Within AM05, NaTl-type LiZn in Fd-3m is found to have a density of states within about 0.2 eV of the Fermi energy of 0.303 states/eV per atom and an average band velocity magnitude at E_F of 10.18 10⁵ m/s.
Co3NiTi2 in Amm2 (lattice fixed to that of Co3NiIn2) was studied in TPSS, where its density of states within about 0.2 eV of the Fermi energy equals 1.042 states/eV per atom, its electron spin polarization in an energy window around E_F equals -45.59 % and its largest atomic spin magnetic moment equals 1.148 μ_B.